Computed values

| formula | symmetry | case | functional | distance between K and its nearest neighbor O in the 0 charge state [Å] |
|---|---|---|---|---|
| Dy2O3 | Ia-3 | interstitial K | HSE | 2.41 |